Q: What does PET-MAD-S 1.6+D3(BJ) (machine-learned potential) give for C4F12P2 [#2] (remark: without LO-TO splitting)?
A: The top zone-centre optical mode is 1166 cm⁻¹.

Q: What does r2SCAN+rVV10 give for Na2ZnSnTe4 [#82]?
A: The computed bandgap is 1.47 eV.

Q: What does vdW-DF3-opt2 give for HfAl5 [#65]?
A: The mean atomic volume is 17.1 Å^3/atom.

Task: estimate the r2SCAN meta-GGA result for Ag2CdGeSe2Te2 [Fmm2] (remark: without LO-TO splitting).
Answer: top zone-centre optical mode 242 cm⁻¹

Q: What does PET-OMAD-S (machine-learned potential) give for PdAu7 [Fm-3m]?
A: The G_VRH is 26.66 GPa, the Hill-averaged Young's modulus is 75.95 GPa, the elastic constant C11 is 190.0 GPa, the elastic constant C12 is 156.3 GPa, the elastic constant C44 is 36.29 GPa and the Hill-averaged Poisson ratio is 0.424.

Q: What does r2SCAN meta-GGA give for Cd2HgZn2S5 [#160]?
A: The m_e* is 0.14 mₑ.

Task: estimate the r2SCAN meta-GGA result for MgZn5Te6 [#156] (biaxially strained by -1.6% in the (10-10) plane).
Answer: c 21.13 angstrom, ρ 5.360 g/cm3, average nearest-neighbor distance 2.634 angstrom, shortest bond length from Zn to its first coordination sphere 2.620 angstrom, largest Zn–ligand distance in the first coordination shell 2.661 angstrom and perpendicular strain ε_⊥ along the (10-10) normal 1.273 %

Task: estimate the HSE06 hybrid DFT result for Li2CdGeBr6 [#146].
Answer: computed bandgap 3.39 eV

Task: estimate the PBEsol+SOC result for Mo4CuGa [I422].
Answer: electronic DOS in a window of about ±0.2 eV centered on the Fermi energy 0.671 states/eV per atom

Task: estimate the BEEF-vdW result for Mg2C3 (dimagnesium tricarbide) [#58].
Answer: mean atomic volume 12.8 Å^3/atom

Task: estimate the HSEsol result for ordered GaP0.5Sb0.5 [#8].
Answer: computed bandgap 0.60 eV

Q: What does PET-OMat-S (machine-learned potential) give for Al3InP2AsSb [#1]?
A: The longitudinal sound speed in the polycrystalline material is 5.390 km s⁻¹, the aggregate shear-wave velocity V_S is 3.051 km s⁻¹ and the Debye temperature (elastic) is 346.2 K.